PbSn2Se2Te [P3m1]; DFT-r2SCAN; formation enthalpy -0.4 eV atom⁻¹
Hf3Zn2In [P4/mmm], -0.5% uniaxial strain parallel to [001]; DFT-HSE06; volume per atom 19 Å^3/atom
Cs2PbCl3I [I4mm]; DFT (LDA); volume per atom 38 Å^3/atom
Sr2MnPbTe4 [P2/m]; DFT-HSE06; formation enthalpy -1.2 eV atom⁻¹